Simulation summary

formula  system  theory  vibrational frequency of Cl in the fixed host (lowest of three modes) [cm⁻¹]  vibrational frequency of Cl in the fixed host (middle of three modes) [cm⁻¹]  vibrational frequency of Cl in the fixed host (highest of three modes) [cm⁻¹]
Cl* on Si-terminated IrSi(011)  in the b < a < c setting, Cl surface density 1.3 atoms/nm², global-minimum site  rev-vdW-DF2  72  86  328